Computed values

At the r2SCAN level, the (010) Si<sub>3</sub>Ge<sub>2</sub>Sn surface (Cm) (4.0 Å film, hydrogen-capped) shows a theoretical bandgap energy of 2.18 eV.